A full inhibitor layer of butanoic acid (bound by nPrCOOH → C4H7O2* + ½ H2) on bare TiN(100) surface (A = 1.78 nm², θ = 5.6 molecules nm⁻²) was studied in RPBE//r2SCAN+rVV10 (remark: r2SCAN+rVV10 missed its lab check on layers' densities and losses; its electronic state is in doubt), where its reaction energy per molecule, averaged over the layer equals -1.01 eV and its adsorption reaction energy of the weakest-bound molecule in the layer (negative = exothermic) equals 0.37 eV.
Within optB88-vdW//r2SCAN+rVV10, a full inhibitor layer of pentanenitrile (bound by BuCN + H* → C5H10N*) on amorphous HfO2 with 6.7 OH per nm² (1.19 nm² cell, 3.3 molecules per nm²) (remark: r2SCAN+rVV10 missed its lab check on layers' densities and losses; one patch of a glass that a learned potential made; this layer may not form) is found to have a reaction energy per molecule, averaged over the layer of -1.37 eV and an adsorption reaction energy of the weakest-bound molecule in the layer (negative = exothermic) of -1.39 eV.
Within r2SCAN+rVV10, a full inhibitor layer of 1-hexyne (bound by BuCCH + H* → C6H11*) on non-crystalline SiO2 with 4.1 surface OH groups per square nanometer (A = 1.45 nm², θ = 3.4 molecules nm⁻²) (remark: this method missed its lab check on layers' densities and losses; one patch of a glass that a learned potential made; the slab has a lower form; this layer may not form) is found to have a reaction energy per molecule, averaged over the layer of -1.71 eV and an adsorption reaction energy of the weakest-bound molecule in the layer (negative = exothermic) of -1.56 eV.
A full inhibitor layer of pyridine (bound by pyridine → pyridine*) on bare ruthenium(0001) (A = 1.57 nm², θ = 2.5 molecules nm⁻²) was studied in r2SCAN+rVV10 (remark: this method missed its lab check on layers' densities and losses), where its reaction energy per molecule, averaged over the layer equals -2.47 eV and its adsorption reaction energy of the weakest-bound molecule in the layer (negative = exothermic) equals -2.11 eV.
Within RPBE//r2SCAN+rVV10, a full inhibitor layer of butyltrihydroxysilane (bound by Si(nBu)(OH)3 → SiC4H11O3* + ½ H2) on bare molybdenum(110) (A = 1.54 nm², θ = 5.2 molecules nm⁻²) (remark: r2SCAN+rVV10 missed its lab check on layers' densities and losses; its electronic state is in doubt) is found to have a reaction energy per molecule, averaged over the layer of -0.33 eV.
Within optB88-vdW//r2SCAN+rVV10, a full inhibitor layer of 1,2,4-triazole (bound by triazole → C2H2N3* + ½ H2) on bare Cu(111) (1.48 nm² cell, 5.4 molecules per nm²) (remark: r2SCAN+rVV10 missed its lab check on layers' densities and losses) is found to have a reaction energy per molecule, averaged over the layer of -0.74 eV and an adsorption reaction energy of the weakest-bound molecule in the layer (negative = exothermic) of -0.24 eV.
Within HSE06-D3(BJ)//r2SCAN+rVV10, a full inhibitor layer of isopropanol (bound by iPrOH → C3H7O* + H*, opening a bond of the surface) on amorphous Si3N4 with 4.3 NH2 and 4.3 NH per nm² (1.16 nm² cell, 1.7 molecules per nm²) (remark: r2SCAN+rVV10 missed its lab check on layers' densities and losses; one more molecule would fit; one patch of a glass that a learned potential made; sensitive to the site; the slab has a lower form; this layer may not form) is found to have a reaction energy per molecule, averaged over the layer of -1.66 eV and an adsorption reaction energy of the weakest-bound molecule in the layer (negative = exothermic) of -1.50 eV.
Within optB88-vdW//r2SCAN+rVV10, a full inhibitor layer of trimethoxy(propyl)silane (bound by Si(nPr)(OMe)3 + H* → SiC5H13O2* + CH4O) on non-crystalline Ta2O5 with 4.7 surface OH groups per square nanometer (A = 1.27 nm², θ = 1.6 molecules nm⁻²) (remark: r2SCAN+rVV10 missed its lab check on layers' densities and losses; one patch of a glass that a learned potential made; the slab has a lower form) is found to have a reaction energy per molecule, averaged over the layer of -1.30 eV and an adsorption reaction energy of the weakest-bound molecule in the layer (negative = exothermic) of -1.16 eV.
A full inhibitor layer of butanoic acid (bound by nPrCOOH + OH* → C4H7O2* + H2O) on non-crystalline Al2O3 with 7.2 surface OH groups per square nanometer (A = 1.11 nm², θ = 4.5 molecules nm⁻²) was studied in optB88-vdW//r2SCAN+rVV10 (remark: r2SCAN+rVV10 missed its lab check on layers' densities and losses; one patch of a glass that a learned potential made; the slab has a lower form), where its reaction energy per molecule, averaged over the layer equals -0.66 eV and its adsorption reaction energy of the weakest-bound molecule in the layer (negative = exothermic) equals -0.71 eV.
Within r2SCAN+rVV10, a full inhibitor layer of trimethoxy(propyl)silane (bound by Si(nPr)(OMe)3 + H* → SiC5H13O2* + CH4O) on model native oxide of W: a-WO3, 4.1 OH nm⁻² (A = 1.46 nm², θ = 2.0 molecules nm⁻²) (remark: this method missed its lab check on layers' densities and losses; one patch of a glass that a learned potential made) is found to have a reaction energy per molecule, averaged over the layer of -0.76 eV and an adsorption reaction energy of the weakest-bound molecule in the layer (negative = exothermic) of -0.73 eV.
A full inhibitor layer of trichloro(propyl)silane (bound by Si(nPr)Cl3 → SiC3H7* + 3 Cl*) on bare W(110) (1.48 nm² cell, 1.3 molecules per nm²) was studied in r2SCAN+rVV10 (remark: this method missed its lab check on layers' densities and losses), where its reaction energy per molecule, averaged over the layer equals -5.35 eV and its adsorption reaction energy of the weakest-bound molecule in the layer (negative = exothermic) equals -5.39 eV.
Within ωB97M-V//r2SCAN+rVV10, a full inhibitor layer of butylphosphonic acid (bound by BuPO3H2 + OH* → PC4H10O3* + H2O) on model native oxide of Mo: a-MoO3, 4.1 OH nm⁻² (A = 1.46 nm², θ = 3.4 molecules nm⁻²) (remark: r2SCAN+rVV10 missed its lab check on layers' densities and losses; one patch of a glass that a learned potential made; sensitive to the site; some protons have moved) is found to have a reaction energy per molecule, averaged over the layer of -0.79 eV and an adsorption reaction energy of the weakest-bound molecule in the layer (negative = exothermic) of -0.97 eV.
Within optB88-vdW//r2SCAN+rVV10, a full inhibitor layer of acetic acid (bound by AcOH → C2H3O2* + ½ H2) on bare platinum(111) (A = 1.67 nm², θ = 7.2 molecules nm⁻²) (remark: r2SCAN+rVV10 missed its lab check on layers' densities and losses) is found to have a reaction energy per molecule, averaged over the layer of -0.38 eV and an adsorption reaction energy of the weakest-bound molecule in the layer (negative = exothermic) of -0.24 eV.